DFT results

## MnFeCo2Ge2 (Pmc21, No. 26)
PBEsol+DMFT results
largest lasting moment of a d shell in the paramagnet: 2.997 μB
largest instantaneous moment of a d shell: 3.268 μB

## AuAsS4 (C2/c, No. 15)
OFR2 results
remark: doubtful: it includes the strain energy of another functional's geometry
formation energy: 0.00 eV/atom

## V2Cr2Al5 (Immm, No. 71), +1% biaxial strain in the (001) plane
DFT (PBEsol) results
magnetic moment: 0.20 μB/atom

## YCo2Si2 (I4/mmm, No. 139)
vdW-DF-C09 results
volume: 14.4 Å³/atom